We ran GGA-PBEsol on PbCd5Te3S3 in P1 and found that its density is 5.730 g/cm³, its mean distance to the nearest neighbour is 2.617 Å, its lattice constant a is 7.545 Å, its lattice constant b is 7.827 Å, its lattice constant c is 8.197 Å and its mean distance from S to its 4 nearest neighbours is 2.584 Å.
When TiCu2Si in P4/mmm is calculated with r²SCAN, the density is 6.491 g/cm³, the mean distance to the nearest neighbour is 2.582 Å, the lattice constant a is 3.651 Å, the lattice constant c is 3.897 Å and the mean distance from the Si site to its 12 nearest neighbours is 2.640 Å.
We ran r²SCAN on the zirconium titanium sulfide ZrTi₃S₈ in R-3m, no. 166 and found that its density is 3.280 g/cm³, its mean distance to the nearest neighbour is 2.446 Å, its lattice constant a is 6.965 Å, its lattice constant c is 17.76 Å, its mean distance from Ti to its 6 nearest neighbours is 2.437 Å and its mean distance from Zr to its 6 nearest neighbours is 2.549 Å.
When the tantalum tungsten vanadium carbide Ta₂WVC₂ in Pm, no. 6 is calculated with r²SCAN, the density is 13.49 g/cm³, the mean distance to the nearest neighbour is 2.094 Å, the lattice constant a is 4.773 Å, the lattice constant b is 3.048 Å, the lattice constant c is 5.251 Å and the β of the conventional cell is 91.09 °.
When the chromium oxide CrO in P4₂/mmc, no. 131 is calculated with GGA-PBEsol (remark: not the ground state), the density is 5.038 g/cm³, the mean distance to the nearest neighbour is 1.956 Å, the lattice constant a is 2.960 Å, the lattice constant c is 5.117 Å and the mean distance from the Cr site to its 4 nearest neighbours is 1.956 Å.
When Y2Zr2Ag in I4/mmm is calculated with r²SCAN, the density is 6.199 g/cm³, the mean distance to the nearest neighbour is 3.145 Å, the lattice constant a is 3.398 Å, the lattice constant c is 21.73 Å and the mean distance from the Y site to its 12 nearest neighbours is 3.307 Å.
When the gold cadmium aluminum sulfide AuCd₂AlS₄ in I-42m, no. 121 is calculated with r²SCAN, the density is 5.201 g/cm³, the mean distance to the nearest neighbour is 2.366 Å, the lattice constant a is 5.753 Å, the lattice constant c is 11.13 Å and the mean distance from the Au site to its 4 nearest neighbours is 2.544 Å.
When the strontium titanium carbide SrTi₂C₂ in I4/mmm, no. 139 is calculated with r²SCAN, the density is 4.115 g/cm³, the mean distance to the nearest neighbour is 2.367 Å, the lattice constant a is 3.807 Å, the lattice constant c is 11.55 Å and the mean distance from the Ti site to its 4 nearest neighbours is 2.130 Å.
When α-N in Pa-3 is calculated with HSE06+D3, the density is 1.092 g/cm³, the mean distance to the nearest neighbour is 1.102 Å and the shortest distance from N to another atom is 1.102 Å. Experiment gives it a density of 1.026 g/cm³ (solid, solid, low temperature).
When Cs₂KAt₃ in P-3m1, no. 164 is calculated with r²SCAN, the density is 4.484 g/cm³, the mean distance to the nearest neighbour is 3.826 Å, the lattice constant a is 5.446 Å, the lattice constant c is 13.48 Å and the mean distance from the Cs site to its 6 nearest neighbours is 3.951 Å.
We ran rVV10 on TaV₂S₅Se in P3m1, no. 156 and found that its density is 5.059 g/cm³, its mean distance to the nearest neighbour is 2.439 Å, its lattice constant a is 3.297 Å, its lattice constant c is 18.20 Å and its mean distance from the V site to its 6 nearest neighbours is 2.430 Å.
When FeC₂N₂SeS in Cm, no. 8 is calculated with r2SCAN+rVV10 (remark: not the ground state), the density is 3.007 g/cm³, the mean distance to the nearest neighbour is 1.442 Å, the lattice constant a is 10.66 Å, the lattice constant b is 3.763 Å, the lattice constant c is 6.155 Å and the β of the conventional cell is 101.9 °.
When Zr₄ZnC₂Sb in P-6m2, no. 187 is calculated with GGA-PBEsol, the density is 7.031 g/cm³, the mean distance to the nearest neighbour is 2.466 Å, the lattice constant a is 3.340 Å, the lattice constant c is 14.09 Å and the mean distance from the Zn site to its 12 nearest neighbours is 3.148 Å.
We ran r²SCAN on Sc₃CuIn₂Al₃ intermetallic in P-62m, no. 189 and found that its density is 4.888 g/cm³, its mean distance to the nearest neighbour is 2.691 Å, its lattice constant a is 6.967 Å, its lattice constant c is 4.113 Å and its mean distance from the Cu site to its 9 nearest neighbours is 2.655 Å.
We ran r²SCAN on SrCd₂Br₅Cl in Cm, no. 8 and found that its density is 4.234 g/cm³, its mean distance to the nearest neighbour is 2.773 Å, its lattice constant b is 4.173 Å, its lattice constant c is 8.248 Å, its β of the conventional cell is 100.6 ° and its mean distance from the Cd site to its 7 nearest neighbours is 2.967 Å.
We ran r²SCAN on Y2Ni4Si2AsP in Amm2 and found that its density is 6.459 g/cm³, its mean distance to the nearest neighbour is 2.426 Å, its lattice constant a is 5.569 Å, its lattice constant b is 5.560 Å, its lattice constant c is 9.542 Å and its mean distance from P to its 5 nearest neighbours is 2.280 Å.
We ran GGA-PBEsol on RhAuAg₄ intermetallic in Pmmm, no. 47 and found that its density is 12.53 g/cm³, its mean distance to the nearest neighbour is 2.776 Å, its lattice constant a is 2.784 Å, its lattice constant b is 4.050 Å, its lattice constant c is 8.594 Å and its mean distance from the Au site to its 12 nearest neighbours is 2.858 Å.
When Ta2Pt2In in I4/mmm is calculated with r²SCAN, the density is 16.15 g/cm³, the mean distance to the nearest neighbour is 2.755 Å, the lattice constant a is 3.276 Å, the lattice constant c is 16.61 Å and the mean distance from the Pt site to its 13 nearest neighbours is 3.000 Å.
When Y2ZnAl in Imm2 is calculated with r²SCAN, the density is 4.849 g/cm³, the mean distance to the nearest neighbour is 2.835 Å, the lattice constant a is 3.615 Å, the lattice constant b is 4.875 Å, the lattice constant c is 10.50 Å and the shortest distance from Zn to another atom is 2.590 Å.
We ran r²SCAN on the palladium gallium boride Pd₃Ga₂B in Pmm2, no. 25 and found that its density is 9.356 g/cm³, its mean distance to the nearest neighbour is 2.417 Å, its lattice constant a is 2.874 Å, its lattice constant b is 3.177 Å, its lattice constant c is 9.126 Å and its mean distance from the Pd site to its first shell of neighbours is 2.617 Å.
We ran r²SCAN on Ti6CSb2 in P-62m and found that its density is 6.200 g/cm³, its mean distance to the nearest neighbour is 2.510 Å, its lattice constant a is 6.984 Å, its lattice constant c is 3.441 Å and its mean distance from the C site to its 9 nearest neighbours is 2.404 Å.
We ran r²SCAN on SnTeSe in Pmn2₁, no. 31 and found that its density is 5.645 g/cm³, its mean distance to the nearest neighbour is 2.705 Å, its lattice constant a is 4.385 Å, its lattice constant b is 6.429 Å, its lattice constant c is 6.789 Å and its mean distance from the Sn site to its 6 nearest neighbours is 3.079 Å.
We ran r²SCAN on the cadmium mercury zinc selenide Cd₂HgZnSe₄ in Amm2, no. 38 and found that its density is 6.115 g/cm³, its mean distance to the nearest neighbour is 2.561 Å, its lattice constant a is 4.253 Å, its lattice constant b is 8.534 Å, its lattice constant c is 12.07 Å and its mean distance from the Se site to its 4 nearest neighbours is 2.613 Å.
When ZnHgSnGeP₄ in I-4, no. 82 is calculated with HSE, the density is 5.350 g/cm³, the mean distance to the nearest neighbour is 2.393 Å, the lattice constant a is 5.695 Å, the lattice constant c is 11.13 Å, the mean distance from Hg to its 4 nearest neighbours is 2.552 Å and the mean distance from Zn to its 4 nearest neighbours is 2.396 Å.
When TiMg intermetallic in P4/nmm, no. 129 is calculated with r²SCAN, the density is 3.079 g/cm³, the mean distance to the nearest neighbour is 2.847 Å, the lattice constant a is 2.882 Å, the lattice constant c is 9.369 Å and the mean distance from the Mg site to its 12 nearest neighbours is 3.105 Å.
We ran r²SCAN on HfZr3O8 in P2/m and found that its density is 6.277 g/cm³, its mean distance to the nearest neighbour is 2.098 Å, its lattice constant a is 4.860 Å, its lattice constant b is 3.248 Å, its lattice constant c is 9.722 Å and its β of the conventional cell is 90.06 °.
We ran r²SCAN on Nb₄Ge₃Sn in Pm, no. 6 and found that its density is 7.563 g/cm³, its mean distance to the nearest neighbour is 2.698 Å, its lattice constant a is 7.226 Å, its lattice constant b is 2.874 Å, its lattice constant c is 7.522 Å and its β of the conventional cell is 95.48 °.
When CoNi₂In₃ intermetallic in P4/mmm, no. 123 is calculated with r²SCAN, the density is 9.482 g/cm³, the mean distance to the nearest neighbour is 2.698 Å, the lattice constant a is 3.147 Å, the lattice constant c is 9.210 Å and the mean distance from the In site to its first shell of neighbours is 2.787 Å.
We ran r²SCAN on Sb₆WO₁₂ in R-3, no. 148 and found that its density is 5.842 g/cm³, its mean distance to the nearest neighbour is 1.961 Å and its mean distance from Sb to its 7 nearest neighbours is 2.641 Å.
When Y₂MgAl intermetallic in P4/mmm, no. 123 is calculated with r²SCAN, the density is 3.747 g/cm³, the mean distance to the nearest neighbour is 3.180 Å, the lattice constant a is 3.689 Å, the lattice constant c is 7.460 Å and the mean distance from the Mg site to its 8 nearest neighbours is 3.263 Å.
When BeZn3Te4 in P3m1 is calculated with r²SCAN, the density is 5.479 g/cm³, the mean distance to the nearest neighbour is 2.573 Å, the lattice constant a is 4.232 Å, the lattice constant c is 13.98 Å and the mean distance from the Zn site to its 4 nearest neighbours is 2.626 Å.
When IrRe₃ intermetallic in Pm-3m, no. 221 is calculated with r²SCAN, the density is 21.48 g/cm³, the mean distance to the nearest neighbour is 2.738 Å, the lattice constant a is 3.872 Å and the mean distance from the Re site to its 12 nearest neighbours is 2.738 Å.